Q: What does DFT (r2SCAN) give for Se-site P (P_Se) in ordered PbS0.75Se0.25 (Pmmm) (1-in-4 replacement) (remark: doubtful)?
A: The substitution energy is 2.0 eV.

Q: What does DFT (r2SCAN) give for tetradymite-type Bi2Te2Se?
A: The hole mass (harmonic mean over directions) is 0.181 m_e.

Task: estimate the DFT (r2SCAN) result for the (001) surface of Li2TiF6 (P42/mnm) (4.5 Å film).
Answer: mean distance to the nearest neighbour 1.878 Å, distance between the film's outermost nuclei 2.660 Å and shortest distance between two atoms 1.872 Å

Q: What does PW91 give for the (0001) surface plane of Bi2Mg2Ca (P-3m1) (22.8 Å thick film)?
A: The electron affinity is 2.9 eV.